crystal, space group, functional, remark, ΔE_mix vs. I4/mmm BaYAs and I4/mmm BaYSb [meV per atom]
As1 Ba2 Sb1 Y2, Cmcm, vdW-DF-C09, doubtful: it includes the strain energy of another functional's geometry, 17.69